Calculated properties

Compound & Symmetry & Method & Result \\
\hline
Ba$_{2}$CaTe$_{3}$ & P-3m1, no. 164 & LDA & elastic constant C13 29.05 GPa; elastic constant C33 57.06 GPa; elastic constant C44 31.18 GPa; Poisson's ratio (Hill average) 0.267; longitudinal speed of sound in a polycrystal 3.542 km/s; transverse speed of sound in a polycrystal 1.997 km/s \\
ordered Mg$_{0.25}$Cd$_{0.5}$Hg$_{0.25}$Se & I-42m, no. 121 & PBEsol & elastic constant C13 44.88 GPa; elastic constant C33 62.55 GPa; elastic constant C44 21.86 GPa; Poisson's ratio (Hill average) 0.365; longitudinal speed of sound in a polycrystal 3.504 km/s; transverse speed of sound in a polycrystal 1.614 km/s \\
BaCoPtP$_{2}$ & I-4m2, no. 119 & HSE06 & elastic constant C13 50.79 GPa; elastic constant C33 98.51 GPa; elastic constant C44 42.04 GPa; largest spin moment on one atom 1.967 μB; Poisson's ratio (Hill average) 0.245; longitudinal speed of sound in a polycrystal 4.155 km/s \\
TiNbP2 & P-3m1 & HSE06 & elastic constant C13 160.8 GPa; elastic constant C33 324.9 GPa; elastic constant C44 190.1 GPa; Poisson's ratio (Hill average) 0.239; longitudinal speed of sound in a polycrystal 7.638 km/s; transverse speed of sound in a polycrystal 4.472 km/s \\
ordered MgSn$_{0.5}$Si$_{0.5}$N$_{2}$ & I-42m, no. 121 & PBEsol & elastic constant C13 114.8 GPa; elastic constant C33 234.0 GPa; elastic constant C44 107.8 GPa; Poisson's ratio (Hill average) 0.286; longitudinal speed of sound in a polycrystal 7.789 km/s; transverse speed of sound in a polycrystal 4.265 km/s \\
SrPdH$_{2}$ & R-3m, no. 166 & BEEF-vdW & elastic constant C13 22.57 GPa; elastic constant C33 52.54 GPa; elastic constant C44 7.09 GPa; Poisson's ratio (Hill average) 0.340; longitudinal speed of sound in a polycrystal 3.306 km/s; transverse speed of sound in a polycrystal 1.627 km/s \\
Ta2AuAl & P4/mmm & HSE06 & elastic constant C13 134.7 GPa; elastic constant C33 275.6 GPa; elastic constant C44 120.6 GPa; Poisson's ratio (Hill average) 0.313; longitudinal speed of sound in a polycrystal 4.506 km/s; transverse speed of sound in a polycrystal 2.349 km/s \\
Cr$_{2}$Sn & I4/mmm, no. 139 & PBEsol & elastic constant C13 147.9 GPa; elastic constant C33 281.2 GPa; elastic constant C44 90.29 GPa; Poisson's ratio (Hill average) 0.299; longitudinal speed of sound in a polycrystal 5.938 km/s; transverse speed of sound in a polycrystal 3.178 km/s \\
SrIr$_{2}$O$_{6}$ & P-31m, no. 162 & PBEsol & elastic constant C13 55.75 GPa; elastic constant C33 84.89 GPa; elastic constant C44 35.12 GPa; largest spin moment on one atom 0.065 μB; Poisson's ratio (Hill average) 0.337; longitudinal speed of sound in a polycrystal 4.340 km/s \\
Rb$_{2}$SeI$_{4}$ & I4/mmm, no. 139 & HSE06 & elastic constant C13 3.98 GPa; elastic constant C33 12.62 GPa; elastic constant C44 3.53 GPa; Poisson's ratio (Hill average) 0.264; longitudinal speed of sound in a polycrystal 1.853 km/s; transverse speed of sound in a polycrystal 1.050 km/s \\
CaNiMnGe$_{2}$ & I-4m2, no. 119 & PBEsol & elastic constant C13 68.99 GPa; elastic constant C33 157.7 GPa; elastic constant C44 56.75 GPa; largest spin moment on one atom 2.397 μB; Poisson's ratio (Hill average) 0.268; longitudinal speed of sound in a polycrystal 4.866 km/s \\
KHSe & R3m, no. 160 & r2SCAN & elastic constant C13 9.75 GPa; elastic constant C33 18.48 GPa; elastic constant C44 10.96 GPa; Poisson's ratio (Hill average) 0.318; longitudinal speed of sound in a polycrystal 2.972 km/s; transverse speed of sound in a polycrystal 1.534 km/s \\